Simulation summary

| crystal | space group | system | method | density of states N(E) averaged over approximately E$_{F}$ ± 0.4 eV [states/eV per atom] |
|---|---|---|---|---|
| YAl$_{4}$Sn | #216 | Y$_{Sn}^{0}$, 48-atom supercell | PBEsol | 0.570 |